Computed values

Compound  Symmetry  Case  Theory  Remark  Result
delafossite CuInO$_2$  -  -  GGA-PBEsol  doubtful  shortest distance from O to its first shell of neighbours 1.824 Å; longest distance from O to its first shell of neighbours 1.824 Å
Na$_2$Li$_2$TiS$_2$O$_2$  C2/m  -  r2SCAN meta-GGA  -  shortest distance from O to its first shell of neighbours 1.858 Å; longest distance from O to its first shell of neighbours 2.090 Å
SrWO$_4$  P2/c  -  GGA-PBEsol  -  shortest distance from O to its first shell of neighbours 1.791 Å; longest distance from O to its first shell of neighbours 1.931 Å
MnO  Cm  -  r2SCAN meta-GGA  -  shortest distance from O to its first shell of neighbours 2.025 Å; longest distance from O to its first shell of neighbours 2.036 Å
Zr$_2$N$_2$O  C2/m  -  r2SCAN meta-GGA  -  shortest distance from O to its first shell of neighbours 2.206 Å; longest distance from O to its first shell of neighbours 2.453 Å
ordered Zr$_{0.5}$Ti$_{0.5}$O$_2$  P2/c  -  r2SCAN meta-GGA  -  shortest distance from O to its first shell of neighbours 1.853 Å; longest distance from O to its first shell of neighbours 1.950 Å
Ag$_5$BiO$_5$  C2/m  -  r2SCAN meta-GGA  -  shortest distance from O to its first shell of neighbours 2.112 Å; longest distance from O to its first shell of neighbours 2.415 Å
γ-Ti$_3$O$_5$  -  -  r2SCAN meta-GGA  -  shortest distance from O to its first shell of neighbours 1.884 Å; longest distance from O to its first shell of neighbours 2.166 Å
LiNb$_{13}$O$_{33}$  C2/m  sheared by +1.5% between the [100] and [010] axes  HSE06 hybrid DFT  -  shortest distance from O to its first shell of neighbours 1.747 Å; longest distance from O to its first shell of neighbours 2.236 Å
LiH$_3$O$_2$  C2/m  -  HSE06+D3  -  shortest distance from O to its first shell of neighbours 0.966 Å; longest distance from O to its first shell of neighbours 1.003 Å
C15H10O2  P-1  at 2 GPa  r2SCAN+D3(BJ)  doubtful  shortest distance from O to its first shell of neighbours 1.020 Å
RuO4  C2/c  -  HSE06+D3  -  shortest distance from O to its first shell of neighbours 1.670 Å; longest distance from O to its first shell of neighbours 1.670 Å
PbTi3O7  P21/m  -  r2SCAN meta-GGA  -  shortest distance from O to its first shell of neighbours 1.771 Å; longest distance from O to its first shell of neighbours 2.288 Å
C$_6$Br$_4$O$_6$Ru$_2$  C2/m  -  HSE06+D3  -  shortest distance from O to its first shell of neighbours 1.136 Å; longest distance from O to its first shell of neighbours 1.138 Å
C2H4O2SSe  Pc  -  r2SCAN+D3(BJ)  -  shortest distance from O to its first shell of neighbours 1.447 Å; longest distance from O to its first shell of neighbours 1.447 Å
MoOBr$_2$  C2/m  -  r2SCAN+rVV10  -  shortest distance from O to its first shell of neighbours 1.884 Å; longest distance from O to its first shell of neighbours 1.884 Å
Mg$_3$SnSi$_2$O$_8$  C2/m  -  HSE06 hybrid DFT  -  shortest distance from O to its first shell of neighbours 1.624 Å; longest distance from O to its first shell of neighbours 1.661 Å
Fe$_2$P$_2$O$_7$  C2/m  -  HSE06 hybrid DFT  -  shortest distance from O to its first shell of neighbours 1.516 Å; longest distance from O to its first shell of neighbours 1.558 Å
α-CO  -  -  HSE06+D3  doubtful: two programs disagree under rev-vdW-DF2  shortest distance from O to its first shell of neighbours 1.131 Å; longest distance from O to its first shell of neighbours 1.131 Å
S2As2O9  P21/c  -  r2SCAN+D3(BJ)  -  shortest distance from O to its first shell of neighbours 1.432 Å; longest distance from O to its first shell of neighbours 1.760 Å
W10O29  P2/m  +2.4% shear strain between [001] and [010]  r2SCAN meta-GGA  -  shortest distance from O to its first shell of neighbours 1.745 Å
C2H2N4O12  P21/c  -  r2SCAN+D3(BJ)  -  shortest distance from O to its first shell of neighbours 1.189 Å; longest distance from O to its first shell of neighbours 1.474 Å
monoclinic ZrO2  P21/c  -  r2SCAN meta-GGA  -  shortest distance from O to its first shell of neighbours 2.056 Å; longest distance from O to its first shell of neighbours 2.266 Å
p-chloranil (C$_6$Cl$_4$O$_2$)  -  -  HSE06+D3  -  shortest distance from O to its first shell of neighbours 1.212 Å; longest distance from O to its first shell of neighbours 1.212 Å